HHfN (space group F-43m) / r2SCAN / ΔE_hull 0.0 meV/atom / cohesive energy of the solid 5.83 eV/atom / crystallographic density D_x 10.56 g/cc / formation energy per atom including spin-orbit coupling -1.328 eV/atom
Br6Cs2InTl3 (space group C2/m) / r²SCAN+rVV10 / ΔE_hull 62 meV/atom / cohesive energy of the solid 2.91 eV/atom / crystallographic density D_x 5.19 g/cc / formation energy per atom including spin-orbit coupling -1.186 eV/atom